Calculated properties

Calculations on an O atom (bonded to 1 In and 3 Zn; 3.67 Å from the defect) at interstitial H (charge -1; as H on metal; nearest metals Zn at 1.7 Å, Zn at 1.8 Å, In at 2.2 Å, Zn at 3.3 Å and Zn at 3.3 Å) in indium zinc oxide (amorphous, 1 In per 1 Zn) with HSE06 on r2SCAN geometries (remark: such values missed their lab check; a learned potential made the glass; usually not the lowest form at this charge; includes a lasting rearrangement of the glass) yield a ¹⁷O quadrupolar coupling constant C_Q of -2.34 MHz.